- RbSH in No. 11: r²SCAN+rVV10 modulus of elasticity in shear 6.0 GPa, Young's modulus 16.0 GPa, Poisson's ratio 0.33, calculated density 2.56 g/cm3, bulk modulus (K) 14.5 GPa, universal anisotropic index 7.6
- alpha-MoGe$_{2}$: r²SCAN elastic tensor component C$_{11}$ 307 GPa, elastic tensor component C$_{12}$ 97.9 GPa, elastic tensor component C$_{13}$ 91.3 GPa, elastic tensor component C$_{22}$ 305 GPa, elastic tensor component C$_{23}$ 96.9 GPa, elastic tensor component C$_{33}$ 373 GPa
- C$_{15}$H$_{15}$O$_{2}$RuS in No. 2: r²SCAN+rVV10 ⟨q$_{Bader}$⟩(Ru) 0.78 e, ⟨q$_{Bader}$⟩(H) 0.05 e, ⟨q$_{Bader}$⟩(C) 0.05 e, ⟨q$_{Bader}$⟩(O) -1.21 e, ⟨q$_{Bader}$⟩(S) 0.20 e
- RbCrSnTe3 in P21/m: r²SCAN+rVV10 magnitude of the Cr spin magnetic moment with spin-orbit coupling 3.22 Bohr magnetons, net spin moment with SOC 3.01 μB per formula unit
- SrMgAu4Zn2 in R-3m: r²SCAN ε$_{1}$ at 633 nm -16, ε$_{2}$ at 633 nm 12
- Cs$_{2}$LiSbBr$_{6}$ in No. 225: r²SCAN with spin–orbit coupling valence-band spin splitting 0.00 meV, spin-splitting parameter α of the valence band 0.00 eV Å, SOC-induced conduction-band spin splitting 0.00 meV, linear spin-splitting coefficient of the conduction band 0.00 eV Å
- Sr$_{6}$Au(CN$_{2}$)$_{2}$N$_{3}$ in No. 18: r²SCAN incompressibility 63 GPa
- W$_{2}$MoSe$_{6}$ in No. 156: r²SCAN with spin–orbit coupling valence-band spin splitting 0.00 meV, SOC-induced conduction-band spin splitting 21 meV
- BaCu$_{2}$Ge in No. 194: HSE computed energy gap 0.00 eV
- C14 Laves phase Mg$_{2}$Cu$_{3}$Si: r²SCAN mean Bader basin volume V$_{Bader}$ of Mg 5.8 Å^3, mean Bader basin volume V$_{Bader}$ of Cu 17.3 Å^3, mean Bader basin volume V$_{Bader}$ of Si 20.3 Å^3
- La$_{3}$AsS$_{2}$ in No. 71: r²SCAN+rVV10 mean Bader basin volume V$_{Bader}$ of La 22.8 Å^3, mean Bader basin volume V$_{Bader}$ of As 33.6 Å^3, mean Bader basin volume V$_{Bader}$ of S 29.0 Å^3
- TaRu$_{2}$P in No. 63: r²SCAN ρλ product along the least favorable axis 33.8 ×10⁻¹⁶ Ω m²